Er$_{2}$RuIr (1 1 1) [P4/mmm, no. 123] by r2SCAN → electron work function 3.7 eV
Fm-3m RbBr(110) on Cm AlGa3N4(010) [wurtzite (11-20)] by r2SCAN+rVV10 → ideal work of separation 0.421 J/m², closest atomic contact across the interface 2.43 Å, interface dipole -1.76 eV
BeGeN$_{2}$ [P4$_{1}$2$_{1}$2, no. 92] by r2SCAN → formation energy -0.7 eV per atom
Rh (111)/CuBSe$_{2}$ (103) contact by r2SCAN+rVV10 with HSE06 band edges (remark: this method failed a lab check: a barrier's change between two metals on one substrate) → n-type SBH 1.28 eV, p-type SBH 1.07 eV
GaGeTe (0001) covered by trigonal La$_{2}$O$_{3}$ (0001) by r2SCAN+rVV10 → ideal work of separation 0.398 J/m², closest atomic contact across the interface 3.57 Å, interface dipole 0.147 eV
Fm-3m LiCl(100) on C2221 Y3TaO7(010) by r2SCAN+rVV10 with HSE06 band edges → valence band step from Y$_{3}$TaO$_{7}$ to LiCl -0.532 eV, conduction band step from Y$_{3}$TaO$_{7}$ to LiCl 2.30 eV
NbSe$_{2}$ (0001) covered by TiSe$_{2}$ (0001) by r2SCAN+rVV10 → ideal work of separation 0.398 J/m², closest atomic contact across the interface 3.55 Å, Φ(TiSe$_{2}$) − Φ(NbSe$_{2}$) -0.346 eV
BeO (10$\bar{1}$0) covered by FeCo (110) by r2SCAN+rVV10 → closest atomic contact across the interface 2.03 Å, interface dipole 1.04 eV
NaCl (100) covered by CuTe (001) by r2SCAN+rVV10 (remark: this method failed a lab check: work of separation) → ideal work of separation 0.245 J/m²
trigonal Si$_{3}$N$_{4}$ (10$\bar{1}$0) covered by Si (100), lattice match 2 by r2SCAN+rVV10 with HSE06 band edges → valence band step from Si$_{3}$N$_{4}$ to Si 2.23 eV, conduction band step from Si$_{3}$N$_{4}$ to Si -2.79 eV; vs experimental value: the interface of Si with Si3N4 (amorphous): valence band offset 1.95 eV (in size, film, (001) face, face is that of the Si substrate), conduction band offset 2.2 eV (in size, film, both layers hydrogenated amorphous, approximate, XPS and BIS)
perovskite CaSnO$_{3}$ (100) covered by CaF$_{2}$ (110) by r2SCAN+rVV10 → ideal work of separation 1.16 J/m², closest atomic contact across the interface 2.23 Å, interface dipole -1.45 eV
BaNb$_{7}$O$_{9}$ (001)/MgO (100) contact by r2SCAN+rVV10 with HSE06 band edges (remark: this method failed a lab check: a barrier's change between two metals on one substrate) → n-type SBH 3.19 eV, p-type SBH 3.51 eV